{"formula": "substitutional Zn on the Mo site at the (112)[1-10] symmetric tilt grain boundary of C11b MoSi2", "case": "segregant areal density 1.22 nm^-2", "xc": "RPBE", "remark": "not checked against measurements", "segregation energy from the same sort of site in bulk MoSi2 (negative if bound) (most stable site) [eV]": -1.03}